Computed values

Within PBE, VMnRbS<sub>4</sub> (I-4, #82) is found to have a largest atomic moment of 3.67 μB, a magnetisation of 0.00 T and a lead of parallel spins over the best other order of -10.8 meV per magnetic atom.

AlLa<sub>3</sub> (Cmcm, #63) was studied in PBE, where its volume equals 31.8 Å³/atom.

Within r2SCAN, Ru<sub>4</sub>EuSrGe<sub>4</sub> (P4/mmm, #123) is found to have a volume of 18.9 Å³/atom.

Within PBE, Ga<sub>4</sub>Hf (P4/nmm, #129) is found to have a calculated band gap of 0.00 eV.

Within r2SCAN+rVV10, Mn<sub>5</sub>SbTe<sub>8</sub> (P3m1, #156) is found to have a net moment of 0.00 μB/atom.

Within r2SCAN, AuPt<sub>5</sub>K<sub>3</sub> (Imma, #74) is found to have a net moment of 0.00 μB/atom.

Within r2SCAN, CoHfH<sub>3</sub> (Cmcm, #63) is found to have a calculated band gap of 0.00 eV.

O₄RuSb (I4₁md, tetragonal) was studied in r2SCAN, where its energy of formation equals -1.35 eV/atom.